Simulation summary

vacancy-ordered double perovskite Cs₂PbCl₆ (110) (space group Fm3̄m, cubic), 15.3 Å thin film | GGA-PBE | specific surface energy 0.07 J m-2
WC-type NbN (112̄0), 7.3 Å thin film | PW91 (remark: doubtful: it includes the strain energy of another functional's geometry) | specific surface energy 3.04 J m-2
tetragonal CeCu₂SiGe (100) (space group I4mm, tetragonal), 4.1 Å thin film | CHGNet 0.3.0 (machine-learned potential) | specific surface energy 0.82 J m-2
rock-salt ScN (001) (space group Fm3̄m, cubic), 9.0 Å thin film | GGA-PBE | specific surface energy 1.18 J m-2